[transition-state theory on ωB97M-V//r2SCAN+rVV10] amorphous SiO2 film surface with an areal OH density of 4.1/nm², reaction O-[C3H9Si]* + LaCp3 → O-La(C5H5)2* + [C3H9Si]C5H5 (LaCp3 = tris(cyclopentadienyl)lanthanum) at a full inhibitor layer of (dimethylamino)trimethylsilane (bound by SiMe3(NMe2) + H* → SiC3H9* + C2H7N; 2.8 per nm²), 1.45 nm² supercell, gas pressure 10 Pa (remark: not checked against measurements; a higher saddle may lie on the way; from a constrained structure, not a true saddle; one patch of a glass that a learned potential made; the slab has a lower form; the true top may be higher; with estimated vibrations): base-10 logarithm of the unimolecular rate constant from the adsorbed state in s⁻¹ at 250 °C = -10.6, common logarithm of the rate coefficient for the reverse process (per second) at 250 °C = 3.9, log10 of the reactive uptake coefficient at 250 °C = -19.7
[r2SCAN+rVV10] bare Mo(110), reaction AlCl3 → AlCl2* + Cl* at a full inhibitor layer of butanethiol (bound by BuSH → C4H9S* + ½ H2; 5.9 per nm²), 1.54 nm² cell (remark: not checked against measurements; from a constrained structure, not a true saddle; the inhibitors move aside, over an unknown barrier; the top may be a constrained point on the way into the layer): transition-state level, with the zero of energy at the separated reactants = 2.09 eV, TS energy on the inhibited surface relative to that on the uninhibited surface, each at its best site = 4.78 eV